compound, system, method, remark, result
rutile cell of 8 TiO2 formula units in which 2 Ga and 1 Mo occupy Ti sites, "T = 0 K, single domain, strain fixed at the zero-stress geometry, most favorable configuration found, SG Imm2, ideal rutile cell axes, a ≤ b", DFT (PBEsol), "the same calculation in r2SCAN+rVV10 missed its lab check; the cell is polar, so this may be a frozen ferroelectric's response; undoped rutile TiO2 comes out much too soft", mean static permittivity 96.8; static permittivity along a 112; static permittivity along b 112; static permittivity along c 66.0
amorphous Ta2O5 slab with a surface OH density of 4.7 nm⁻² after a single ligand exchange between Ru(EtCp)2 and O-H* giving O-Ru(EtCp)* and HEtCp, "reaction Ru(EtCp)* + H2 → RuH* + EtCpH, 1.27 nm² surface unit cell", ωB97M-V//r2SCAN+rVV10, not checked against measurements; one patch of a glass that a learned potential made; other bonds change too; the slab has a lower form, reaction energy (from the separated reactants to the adsorbed products) 0.40 eV